formula & symmetry & functional & result & experiment \\
\hline
mercury molybdenum oxide (HgMoO$_4$) & C2/c & r²SCAN shifted to the HSE06 gap & zero-frequency electronic refractive index 2.26; electronic dielectric constant 5.09; n at 589 nm 2.34; long-wavelength Δn 0.278; birefringence Δn at 589 nm 0.320; Abbe number V$_d$ 20 & - \\
La2Be2GeO7 & P-421m & r²SCAN shifted to the HSE06 gap & zero-frequency electronic refractive index 1.86; electronic dielectric constant 3.46; n at 589 nm 1.89; long-wavelength Δn 0.035; birefringence Δn at 589 nm 0.037; Abbe number V$_d$ 52 & - \\
Rb2CdU2Te6 & C2/m & r²SCAN+rVV10 shifted to the HSE06 gap & zero-frequency electronic refractive index 2.67; electronic dielectric constant 7.14; long-wavelength Δn 0.707; birefringence Δn at 589 nm 0.900; photon energy at which the direct absorption coefficient reaches 1 μm⁻¹ 1.89 eV; computed absorption edge offset above E$_g$ 0.02 eV & - \\
francium lithium iodide (FrLi$_2$I$_3$) & P$\bar{4}$m2 & r²SCAN+rVV10 shifted to the HSE06 gap & zero-frequency electronic refractive index 1.84; electronic dielectric constant 3.38; n at 589 nm 1.88; long-wavelength Δn 0.002; birefringence Δn at 589 nm 0.002; Abbe number V$_d$ 27 & - \\
C$_4$H$_6$N$_2$O & Fdd2 & r²SCAN+rVV10 shifted to the HSE06 gap & zero-frequency electronic refractive index 1.68; electronic dielectric constant 2.82; n at 589 nm 1.71; long-wavelength Δn 0.190; birefringence Δn at 589 nm 0.206; Abbe number V$_d$ 33 & - \\
GaAl3As4 & P-43m & r²SCAN shifted to the HSE06 gap & zero-frequency electronic refractive index 2.92; electronic dielectric constant 8.52; n at 589 nm 3.28; photon energy at which the direct absorption coefficient reaches 1 μm⁻¹ 2.11 eV; computed absorption edge offset above E$_g$ 0.21 eV; photon energy at which the direct absorption coefficient reaches 10 μm⁻¹ 3.17 eV & Al0.75Ga0.25As (alloy, F-43m): refractive index = 3.027 (film, at 1550 nm, m-line grating coupling) \\
magnesium indium tungsten oxide (Mg$_2$InWO$_6$) & P1 & r²SCAN+U shifted to the HSE06 gap & zero-frequency electronic refractive index 2.12; electronic dielectric constant 4.49; n at 589 nm 2.13; long-wavelength Δn 0.053; birefringence Δn at 589 nm 0.197; photon energy at which the direct absorption coefficient reaches 1 μm⁻¹ 1.70 eV & - \\
Ba$_4$Ga$_2$Te$_2$S$_5$ & P4/mbm & r²SCAN+rVV10 shifted to the HSE06 gap & zero-frequency electronic refractive index 2.42; electronic dielectric constant 5.85; n at 589 nm 2.56; long-wavelength Δn 0.085; birefringence Δn at 589 nm 0.097; Abbe number V$_d$ 13 & - \\